the TiTe2(0001) (P-3m1)/NaBiO3(0001) (R-3) interface was studied in r2SCAN+rVV10, where its shortest interfacial contact distance equals 3.02 Å and its interface dipole Δ equals 0.631 eV.
Within r2SCAN+rVV10, the PtSe2(0001) (P-3m1)/Se(10-10) (P3_121) interface is found to have a shortest interfacial contact distance of 3.25 Å and an interface dipole Δ of 0.182 eV.
the Co2Al9(001) (P2_1/c)/SnF4(001) (I4/mmm) interface was studied in r2SCAN+rVV10, where its shortest interfacial contact distance equals 1.66 Å and its interface dipole Δ equals -2.66 eV.
the TiN(100) (Fm-3m)/BN(100) (F-43m) interface, coincidence cell 2 was studied in r2SCAN+rVV10, where its shortest interfacial contact distance equals 1.92 Å and its interface dipole Δ equals -4.24 eV.